First-principles data

| crystal | symmetry | case | method | remark | top optical phonon [cm⁻¹] |
|---|---|---|---|---|---|
| Rb2LiTlI4 | P2/m, #10 | - | DFT-r2SCAN | without LO-TO splitting | 134 |
| ScRh2CuB | P4/mmm, #123 | - | DFT-HSE06 | without LO-TO splitting | 610 |
| Cd2GeTe4 | I-4, #82 | - | WC | without LO-TO splitting | 223 |
| FeSi2 | P42/mnm, #136 | - | SevenNet-0 (machine-learned potential) | without LO-TO splitting | 471 |
| ZnLuNO | Pmma, #51 | - | DFT-PBEsol | without LO-TO splitting | 543 |
| HfPtCu4 | F-43m | - | DFT-PBEsol | without LO-TO splitting | 362 |
| Ni2In-type MnPtGa | - | - | DFT-r2SCAN | without LO-TO splitting | 247 |
| InGa5N5Sb | P3m1, #156 | - | PET-OMat-S (machine-learned potential) | without LO-TO splitting | 692 |
| PdAuAgCu | P4mm, #99 | - | DFT-HSE06 | without LO-TO splitting | 206 |
| Cd6SeS3Te2 | C2 | +2.4% shear strain between [100] and [010] | Stillinger-Weber (force field) | without LO-TO splitting | 366 |
| PtCu3 | Pm-3m | - | AM05 | without LO-TO splitting | 252 |
| Sc2CuIn | P4/mmm, #123 | - | BLYP | without LO-TO splitting | 210 |
| AgCuS | P63/mmc, #194 | in the unit cell of NaCuS | DFT-HSE06 | without LO-TO splitting | 217 |
| L12 Pd3Sn | Pm-3m, #221 | under biaxial strain of -1.5% in the (111) plane | PET-OMAD-S (machine-learned potential) | without LO-TO splitting | 220 |
| Ga3Sb3Te4Se2 | P-1, #2 | in the unit cell of Ga3Bi3Te4Se2 | DFT-r2SCAN | without LO-TO splitting | 137 |
| ordered Cd0.6Zn0.4S0.6Se0.4 | R3m, #160 | - | Stillinger-Weber (force field) | without LO-TO splitting | 425 |